Simulation summary

| Formula | Case | Method | Remark | Result |
|---|---|---|---|---|
| amorphous HfO2 with 6.7 OH per nm² | C atom (bonded to 2 H, C and S) of intact adsorbed HexSH, coverage 0.84 per nm² | r²SCAN+rVV10 | one small patch, and a learned potential made the glass | length of the C–H bond 1.09 angstrom; carbon–carbon bond length 1.52 angstrom; length of the C–S bond 1.84 angstrom; height above the topmost non-hydrogen atom of the adsorbate-free surface -0.6 angstrom |
| amorphous InGaZnO4 with 6.9 OH groups/nm² | C atom (in C2H6GaO; bonded to 3 H and C) of the adsorbed product of the step O-GaEt2* + H2O → O-GaEt(OH)* + C2H6 (earlier: GaEt3 binds at O-H and loses Et as C2H6), coverage 0.86 per nm² | r²SCAN+rVV10 | one small patch, and a learned potential made the glass; the surface is metastable, as it has a lower form; the product may have lower forms | length of the C–H bond 1.09 angstrom; carbon–carbon bond length 1.53 angstrom; height above the topmost non-hydrogen atom of the adsorbate-free surface 2.8 angstrom |